- Si-XII, (112̄0) surface, 11.7 Å film, hydrogen-capped: r2SCAN meta-GGA nucleus-to-nucleus film thickness excluding hydrogen atoms 11.51 angstrom, shortest distance between non-H atoms 2.312 angstrom